DFT results

1. Au20Co18Ge3 (P-3): r²SCAN atomic volume 14.6 Å^3/atom